Calculated properties

r2SCAN + spin-orbit coupling run on monoclinic C14H8N2O4 (Pc) finished: valence-band spin splitting = 0.00 meV, conduction-electron spin splitting = 0.00 meV
r2SCAN run on PbBPO5 (P3121) finished: EFG tensor eigenvalue Vzz for P = 5.22 ×10²¹ V/m², P-site field-gradient asymmetry parameter = 0.87
r2SCAN run on monoclinic NiCu8Au2 (C2/m) finished: nickel 3d occupation number per atom = 9.0, mean energy of the filled nickel 3d states measured from the Fermi level = -1.33 eV, copper 3d occupation number per atom = 9.8, mean energy of the filled copper 3d states measured from the Fermi level = -2.84 eV, gold 5d occupation number per atom = 9.7, mean energy of the filled gold 5d states measured from the Fermi level = -5.09 eV
r2SCAN+rVV10 run on orthorhombic AgInUTe3 (Cmcm) finished: Fermi-level DOS including spin-orbit effects = 0.39 per eV per atom
r2SCAN run on monoclinic Ca6Au3Zn (P21/m) finished: Fermi-level DOS including spin-orbit effects = 0.60 per eV per atom
r2SCAN run on TbPdGa (Pnma) finished: shear modulus of elasticity = 25.3 GPa, Young's modulus = 70.3 GPa, negative ratio of transverse to axial strain = 0.39, mass density = 9.47 g/cm3, bulk modulus B = 102 GPa, universal anisotropy = 1.6
r2SCAN run on tetragonal V2CrNi9 (P4/mmm) finished: stiffness matrix element C11 = 312 GPa, stiffness matrix element C12 = 169 GPa, stiffness matrix element C13 = 175 GPa, stiffness matrix element C33 = 306 GPa, stiffness matrix element C44 = 141 GPa, stiffness matrix element C66 = 146 GPa
r2SCAN run on Mg6Ga5Al (Immm) finished: stiffness matrix element C11 = 100 GPa, stiffness matrix element C12 = 38.3 GPa, stiffness matrix element C13 = 27.6 GPa, stiffness matrix element C22 = 105 GPa, stiffness matrix element C23 = 36.1 GPa, stiffness matrix element C33 = 94.8 GPa
r2SCAN+rVV10 run on tetragonal Y5Sb4S (I4/m) finished: mean imaginary dielectric constant ε₂ due to interband transitions at wavelengths of 800 to 2500 nm = 3.6
r2SCAN run on monoclinic K2MgPt2O6 (C2/m) finished: electron DOS mass mde = 3.7 m0, CB effective density of states at room temperature = 1.8e+20 cm^-3, E_CB2 − E_CB1 = 0.42 eV, hole effective mass mp* = 2.4 m0, hole density-of-states effective mass = 3.2 m0, valence band effective density of states Nv at room temperature = 1.4e+20 cm^-3
r2SCAN run on hexagonal La2NiPtP2 (P-6m2) finished: Fermi-level DOS including spin-orbit effects = 0.34 per eV per atom, E_coh (SOC) = 5.42 eV atom⁻¹
r2SCAN run on monoclinic Sr3NbO6 (P21/c) finished: stiffness matrix element C46 = -5.5 GPa
r2SCAN run on tetragonal Sc5Pd4Pt (P4/mmm) finished: mean Bader atomic volume of scandium = 10.7 Å3, mean Bader atomic volume of palladium = 24.7 Å3, mean Bader atomic volume of platinum = 25.9 Å3
r2SCAN run on cubic ordered Mg0.5Zn0.5Cu (Fm-3m) finished: ε1 at 633 nm = -11, imaginary part of the dielectric function at 633 nm = 3.5
r2SCAN+U run on monoclinic NiAu2InO6 (C2/c) finished: stiffness matrix element C11 = 369 GPa, stiffness matrix element C12 = 135 GPa, stiffness matrix element C13 = 114 GPa, stiffness matrix element C22 = 349 GPa, stiffness matrix element C23 = 51.0 GPa, stiffness matrix element C33 = 153 GPa
r2SCAN run on tetragonal VZnAl2 (I-4m2) finished: DOS(EF) = 0.33 per eV per atom